First-principles data

rev-vdW-DF2 run on Li3LuBr6 (C2), neutral O interstitial, 50-atom cell, from the pure elements (remark: doubtful: it includes the strain energy of another functional's geometry) finished: ΔE_f = -0.15 eV
HSE run on triclinic ordered Ta1.6Nb0.4C (P-1) finished: electronic DOS in a window of about ±0.4 eV centered on the Fermi energy = 0.220 states/eV per atom
DFT-LDA run on orthorhombic Hg3Zn2SeTe4 (010) surface (Imm2), 4.4 Å film finished: valence band maximum below the vacuum level = 5.19 eV
r²SCAN+SOC run on tetragonal HfTi3C2N2 (P4mm) (remark: doubtful: it includes the strain energy of another functional's geometry) finished: formation energy = -1.48 eV/atom
PET-MAD-S 1.6 (machine-learned potential) run on orthorhombic ordered Ta0.5Nb0.5W3 (010) surface (Imm2), 11.2 Å film finished: γ_surf = 3.25 J/m2
r²SCAN+D3(BJ) run on orthorhombic YNbN2O (010) surface (Pmc21), 6.2 Å film finished: electron affinity (EA) = 3.73 eV
GGA-PBEsol run on hexagonal Yb3AuIn3Ge2 (10-10) surface (P-62m), 18.9 Å film finished: work function = 3.27 eV
DFT-LDA run on wurtzite ZnSe (P63mc) finished: theoretical widest DOS gap near the Fermi level E_F = 1.285 eV, theoretical highest occupied to lowest unoccupied eigenvalue gap = 1.285 eV [expt.: band gap 2.8 eV (wurtzite, 0 K, direct)]
GGA-PBEsol run on tetragonal Ca4ZrPd5 (P4/mmm) (remark: doubtful) finished: electronic DOS in a window of about ±0.2 eV centered on the Fermi energy = 0.399 states/eV per atom
r²SCAN run on orthorhombic Cs2LiBi (Cmcm), neutral Bi vacancy defect, 32-atom cell finished: largest local magnetic moment (spin contribution) = 0.062 Bohr magnetons
GGA-PBEsol run on orthorhombic MnFe6Al5 (010) surface (Cmmm), 12.0 Å film finished: magnetization M = 0.55 μB/atom
HSE run on hexagonal HfPo (11-20) surface (P63/mmc), 5.6 Å film finished: electronic DOS in a window of about ±0.4 eV centered on the Fermi energy = 0.496 states/eV per atom